Calculated properties

Compound, Space group, experiment, Theory, Result
monoclinic Ba2SbF7, P2_1/c, -, r²SCAN+rVV10, ρ_calc 5.46 g/cm3; energy above the convex hull of competing phases 8 meV atom⁻¹; cohesive energy 4.92 eV atom⁻¹
orthorhombic Ir3V2MgSb3, Imm2, -, r²SCAN, ρ_calc 10.43 g/cm3; energy above the convex hull of competing phases -19 meV atom⁻¹; cohesive energy 4.99 eV atom⁻¹
orthorhombic Ga2CdGeAs4, P222_1, -, r²SCAN+rVV10, ρ_calc 5.46 g/cm3; energy above the convex hull of competing phases 32 meV atom⁻¹; cohesive energy 3.22 eV atom⁻¹
MgTi4N4, I4/m, -, r²SCAN, ρ_calc 4.70 g/cm3; energy above the convex hull of competing phases 89 meV atom⁻¹; cohesive energy 6.04 eV atom⁻¹; DOS at the Fermi level 0.32 per eV per atom
NdGdO3, Pna21, -, r²SCAN, ρ_calc 7.52 g/cm3; energy above the convex hull of competing phases 50 meV atom⁻¹
hexagonal Bi3InPt4, P-6m2, -, r²SCAN, ρ_calc 14.19 g/cm3; energy above the convex hull of competing phases 12 meV atom⁻¹; cohesive energy 4.36 eV atom⁻¹; DOS at the Fermi level 0.40 per eV per atom
monoclinic Ge3SeS2, P2_1/m, -, r²SCAN+rVV10, ρ_calc 4.03 g/cm3; energy above the convex hull of competing phases 31 meV atom⁻¹; cohesive energy 3.76 eV atom⁻¹; DOS at the Fermi level 0.04 per eV per atom
cubic trithorium tetraphosphide (Th3P4), I-43d, "density = 8.44 g/cm³ (cubic, 298 K)", r²SCAN+rVV10, ρ_calc 8.41 g/cm3; energy above the convex hull of competing phases -103 meV atom⁻¹; cohesive energy 6.37 eV atom⁻¹
monoclinic sodium orthotantalate (Na3TaO4), C2/c, -, r²SCAN+rVV10, ρ_calc 5.52 g/cm3; energy above the convex hull of competing phases -103 meV atom⁻¹; cohesive energy 5.44 eV atom⁻¹
monoclinic GaAgSeS, Cc, -, r²SCAN, ρ_calc 5.19 g/cm3; energy above the convex hull of competing phases 3 meV atom⁻¹; cohesive energy 3.38 eV atom⁻¹
trigonal Sn2MgSb3, P-3m1, -, r²SCAN, ρ_calc 6.21 g/cm3; energy above the convex hull of competing phases 110 meV atom⁻¹; cohesive energy 2.69 eV atom⁻¹; DOS at the Fermi level 0.60 per eV per atom
YRu2Sb, Fm-3m, -, r²SCAN, ρ_calc 9.78 g/cm3; energy above the convex hull of competing phases 243 meV atom⁻¹; cohesive energy 5.27 eV atom⁻¹
rhombohedral ordered HgW1.5Mo0.5Se3S, R-3m, -, r²SCAN+rVV10, ρ_calc 8.88 g/cm3; energy above the convex hull of competing phases 17 meV atom⁻¹; cohesive energy 4.52 eV atom⁻¹
rocksalt cadmium(II) telluride, -, "CdTe (F-43m): density = 5.85 g/cm³ (300 K), cohesive energy = 97 kcal/mol", r²SCAN+rVV10, ρ_calc 7.22 g/cm3; energy above the convex hull of competing phases 119 meV atom⁻¹; cohesive energy 2.31 eV atom⁻¹; DOS at the Fermi level 0.42 per eV per atom
WC-type zirconium monotelluride, -, -, r²SCAN+rVV10, ρ_calc 7.57 g/cm3; energy above the convex hull of competing phases -52 meV atom⁻¹; cohesive energy 5.32 eV atom⁻¹; DOS at the Fermi level 0.12 per eV per atom
trigonal ordered Rb0.5Na0.5NbSe2, P-3m1, -, r²SCAN+rVV10, ρ_calc 5.78 g/cm3; cohesive energy 4.47 eV atom⁻¹